{"formula": "CsCuO2", "sg": "No. 63", "case": "biaxial ε∥ = -1.5%, (001) plane", "xc": "DFT (PBEsol)", "wavenumber of the lowest-lying optical phonon at the Brillouin zone centre (negative if imaginary) [cm^-1]": 51.32}
{"formula": "PbSrTi2O6", "sg": "No. 99", "case": "at the lattice parameters of BaSrTi2O6", "xc": "DFT (PBEsol)", "wavenumber of the lowest-lying optical phonon at the Brillouin zone centre (negative if imaginary) [cm^-1]": -104.1, "average ε∞": 6.905, "directionally averaged long-wavelength refractive index": 2.628, "double refraction (ne − no)": -0.129, "measured": "Pb0.5Sr0.5TiO3 (alloy): refractive index 2.27 (film, at 532 nm)"}
{"formula": "BaCaSn2O6", "sg": "No. 99", "xc": "rigid-ion Morse (force field)", "wavenumber of the lowest-lying optical phonon at the Brillouin zone centre (negative if imaginary) [cm^-1]": 15.80}
{"formula": "MgAgAs-type TiPtGe", "case": "under uniaxial strain of +2.4% in the [001] direction, other dimensions fixed", "xc": "DFT (PBE)", "wavenumber of the lowest-lying optical phonon at the Brillouin zone centre (negative if imaginary) [cm^-1]": 177.9}